When Ti6IrAg (Pm-3) is calculated with MACE-MPA-0 (machine-learned potential), the shear modulus (Hill average) is 25.32 GPa, the Young's modulus (Hill average) is 71.68 GPa, the elastic constant C11 is 178.4 GPa, the elastic constant C12 is 122.5 GPa and the elastic constant C44 is 23.68 GPa.